First-principles data

Compound	Symmetry	Functional	Remark	Result
orthorhombic NaBi3O4At2	#38	r²SCAN	-	minimum Bi–O interatomic distance 2.24 Å; minimum Na–O interatomic distance 2.39 Å; minimum Bi–At interatomic distance 3.63 Å; minimum Na–At interatomic distance 3.63 Å
monoclinic Y4PSe2S	#10	r²SCAN	metallic, and in good metals electrons carry most of the heat	electronic thermal conductivity from the Wiedemann–Franz law at 300 K 26 W m⁻¹ K⁻¹; K/μ 1.61; P-wave velocity V_P 5.50 km/s; v_t 3.20 km/s; mean sound velocity v_m 3.55 km/s; θ_Debye 372 K; lower limit of lattice thermal conductivity 0.82 W m⁻¹ K⁻¹